DFT results

amorphous InGaZnO4 (cooled at 270 K/ps), Zn atom (bonded to 4 O; to 5 O without the defect; 3.49 Å from the defect) at interstitial H (charge -1; as a hydroxyl; nearest metals Ga at 2.4 Å, In at 2.6 Å, In at 2.6 Å, Zn at 3.0 Å and Ga at 3.2 Å); DFT-r2SCAN (remark: such values missed their lab check; a learned potential made the glass; it may ionize in a larger cell; metals trap two of the electrons, and in HSE06 such forms are almost never as stable as charge +1; includes a lasting rearrangement of the glass); ⁶⁷Zn quadrupolar coupling constant C_Q: 35.0 MHz; ηQ: 0.36